Within LAK on r2SCAN geometries, an O atom (bonded to 2 Ga and 1 Zn; 3.84 Å from the defect) at interstitial H (charge -1; as H on metal; nearest metals Zn at 1.6 Å, Zn at 1.7 Å, Zn at 2.9 Å, Zn at 3.1 Å and Zn at 3.2 Å) in In-Ga-Zn oxide (amorphous, 1:3:6 metal atomic ratio) (remark: such values missed their lab check; a learned potential made the glass; usually not the lowest form at this charge; includes a lasting rearrangement of the glass) is found to have a quadrupole coupling C_Q of ¹⁷O of 4.18 MHz. An O atom (bonded to 3 In and 1 Zn at 2.09 to 2.32 Å) in non-crystalline In-Zn oxide of metal composition In:Zn = 5:1 (defect-free, quenched sample 5) was studied in r2SCAN with semicore states (remark: such values missed their lab check; a learned potential made the glass), where its quadrupole coupling C_Q of ¹⁷O equals 1.60 MHz. An O atom (bonded to 2 In; to 2 In and 1 Zn without the defect; 1.55 Å from the defect) at an O vacancy holding two H (charge +2; as one H on metal and a hydroxyl; the missing O was bonded to 2 In and 2 Zn; nearest metals Zn at 2.2 Å, In at 2.2 Å, Zn at 2.3 Å, In at 2.6 Å and In at 2.9 Å) in non-crystalline In-Zn oxide of metal composition In:Zn = 2:1 was studied in HSE06 on r2SCAN geometries (remark: such values missed their lab check; a learned potential made the glass; includes a lasting rearrangement of the glass), where its quadrupole coupling C_Q of ¹⁷O equals 4.75 MHz. An O atom (bonded to 3 In and 1 Zn; to 3 In and 2 Zn without the defect; 1.50 Å from the defect) at an O vacancy (charge +2; the missing O was bonded to 2 In, 1 Ga and 1 Zn; nearest metals Ga at 2.0 Å, In at 2.1 Å, Zn at 2.2 Å, In at 2.2 Å and In at 3.4 Å) in In-Ga-Zn oxide (amorphous, 3:2:1 metal atomic ratio) was studied in DFT (r2SCAN) (remark: such values missed their lab check; a learned potential made the glass; the sign means little, as η is near 1), where its quadrupole coupling C_Q of ¹⁷O equals -2.76 MHz and its field-gradient asymmetry η equals 0.90.